Simulation summary

When KLi2F3 [I4/mmm, tetragonal] is calculated with AFQMC, the cohesive energy is 4.243 eV/atom.